DFT results

H-terminated Ge(110) (one H per surface Ge atom), etch step (*Ge)(*GeH)2GeH + H(g) → Ge-H-Ge, with the radical bridging the two atoms whose bond has parted (H• breaking the Ge-Ge chain bond), 1.36 nm² cell by r2SCAN+rVV10 (remark: not checked against measurements; the product isn't quite the equation's) -> reaction energy from separated reactants to product at the most favorable site found -0.64 eV
*CHCHCCH → *CHCCHC + *H over Ir(100) by RPBE//rev-vdW-DF2 (remark: not checked against measurements) -> reaction energy at infinite separation of the adsorbed species 0.21 eV
(101) surface of α-cristobalite SiO2 with 4.9 Q³ silanols per nm², reaction Zn-O-H* + TiCl4 → Zn-O-TiCl3* + HCl (next cycle's ligand exchange; following O-H* + ZnMe2 → O-ZnMe* + CH4 and then O-ZnMe* + H2O → O-Zn(OH)* + CH4; the grafted Zn is bonded to one O and one OH of the surface), 1.63 nm² cell by HSE06-D3(BJ)//r2SCAN+rVV10 with a ωB97M-V cluster correction (remark: not checked against measurements; other bonds change too) -> E_rxn (non-interacting reactants to non-interacting products) -0.68 eV, ΔE_rxn from separated reactants to products still adsorbed on the surface -0.95 eV, desorption energy of the gas-phase product 0.27 eV
Cl loss from WCl6* to give WCl5* and Cl* on the Si-terminated (112) facet of tetragonal-phase WSi2 already carrying 18.5 W adatoms per nm², 1.24 nm² cell by rev-vdW-DF2 (remark: this method puts whole depositions too far uphill; an adsorbed state may be short-lived; it may split as it lands; the layer is metastable) -> reaction energy at infinite separation of the adsorbed species -4.81 eV
otherwise clean (110)-oriented GaSb surface, reaction Ga(C2H5)2* → GaC2H5* + H* + C2H4(g) (β-hydride elimination; the group's β H atom goes to a surface Ga atom that is three or more bonds from its site) at two bonded surface atoms (Ga-H and Sb-Ga(C2H5)2), 1.58 nm² cell by rev-vdW-DF2//r2SCAN+rVV10 (remark: not checked against measurements) -> net reaction energy to the desorbed, separated products 1.30 eV, E_rxn, adsorbed final state, no desorption 0.80 eV, desorption energy of the gaseous product 0.50 eV
reaction TiCpCl* → TiCl* + (Cp)* on Si/Ti-terminated C54-TiSi2(131) (axes a < b < c) by RPBE//rev-vdW-DF2 (remark: this method puts whole depositions too far uphill) -> reaction energy at infinite separation of the adsorbed species 0.90 eV
AlHBr2(ads) → AlHBr(ads) + Br(ads) on Al-terminated D023-ZrAl3(110) by RPBE//rev-vdW-DF2 (remark: this method puts whole depositions too far uphill) -> reaction energy at infinite separation of the adsorbed species 0.04 eV
*CH2CF2 → *CHCF2 + *H over Rh(100) by RPBE//rev-vdW-DF2 (remark: not checked against measurements) -> reaction energy at infinite separation of the adsorbed species 0.14 eV
the reaction MoO(OH)Br2* → MoO2Br2* + H* on Mo/Si-terminated tetragonal MoSi2(110) by RPBE//rev-vdW-DF2 (remark: this method puts whole depositions too far uphill) -> reaction energy at infinite separation of the adsorbed species 0.02 eV
H-terminated Si(100)-(2×1) with one H per dimer atom, reaction Si-H* + SiH3Me → Si-SiH2Me* + H2 (ligand exchange on a hydrogen-ended surface), 1.18 nm² cell by RPBE//r2SCAN+rVV10 (remark: not checked against measurements; a state may be no true minimum) -> ΔE_rxn from separated reactants to products still adsorbed on the surface 0.24 eV, desorption energy of the gas-phase product -0.13 eV
reaction acac* → CH3C(CH)O* + CH3CO* on Al-terminated NiAl(100), acac: acetylacetonate by optB88-vdW//rev-vdW-DF2 (remark: not checked against measurements) -> reaction energy at infinite separation of the adsorbed species -0.53 eV
pristine monoclinic WO3(001), etch step *OH + *OH → *O + H2O(g) (H2O forming from OH and a neighbouring OH; once the site has reacted with 2 HCl), 1.08 nm² cell by HSE06-D3(BJ)//r2SCAN+rVV10 (remark: not checked against measurements; the initial surface may have a lower form) -> energy change of reaction through to fully separated products 1.00 eV
reaction Ir(cyclo[CCHCHCHCH])* → Ir* + cyclo[CCHCHCHCH]* on Si-terminated IrSi(011) (axes b < a < c) precovered with 15.3 Si per nm², 1.57 nm² cell by rev-vdW-DF2 (remark: this method puts whole depositions too far uphill; an adsorbed state may be short-lived; the surface itself rearranges; the layer is metastable) -> reaction energy at infinite separation of the adsorbed species -0.43 eV
bare monoclinic HfO2(001), etch step SF4(g) → F (on 1 Hf) + F (on 2 Hf) + SF2 (on 1 O), with the surface's Hf-O parted (SF4 breaking its S-F bond), 1.06 nm² cell by r2SCAN+rVV10 (remark: not checked against measurements; the surface is metastable, as it has a lower form) -> reaction energy referenced to the separated reactants -4.96 eV
reaction Ru(PhEt)(chd)* → Ru(PhEt)* + chd* on Ru(10-11), PhEt: ethylbenzene, chd: 1,3-cyclohexadiene by rev-vdW-DF2 (remark: this method puts whole depositions too far uphill; an adsorbed state has a lower form, perhaps behind a barrier) -> reaction energy at infinite separation of the adsorbed species -2.94 eV
amorphous Si2N2O with 1.7 NH2, 3.4 OH and 3.4 NH per nm², etch step (*NH)(*O)SiF2 + HF(g) + HF(g) → (*NH)SiF3 + *OH + HF(g) (HF breaking the Si-O back bond, with a second HF as the proton's relay; once the site has reacted with 1 HF), at the Si that starts bonded to F at 1.58, F at 1.60, O at 1.62 and N at 1.68 Å, whose 1.62 Å bond breaks, 1.18 nm² cell by HSE06-D3(BJ)//r2SCAN+rVV10 (remark: not checked against measurements; one patch of a glass that a learned potential made; one site of one small amorphous model; the surface is metastable, as it has a lower form) -> E(separated products) − E(separated reactants) at the best site found -0.67 eV